Simulation summary

r2SCAN predicts that a Ga atom (bonded to 4 O; 3.76 Å from the defect) at an O vacancy holding one H (charge -1; as H on metal; the missing O was bonded to 1 In and 3 Zn; nearest metals Zn at 1.7 Å, Zn at 1.9 Å, Zn at 2.6 Å, In at 3.1 Å and Ga at 3.3 Å) in non-crystalline InGaZnO₄ (remark: not checked against measurements; a learned potential made the glass; metals trap two of the electrons, and in HSE06 such forms are almost never as stable as charge +1; without the cell's charged background, about 0.2 eV higher per unit of positive charge; with the core hole its sign may differ) has an initial-state Ga 1s binding-energy shift (relative to its element's mean in the defect-free film) of -0.27 eV and an initial-state Ga 1s binding-energy shift (relative to the same atom without the defect) of -0.16 eV.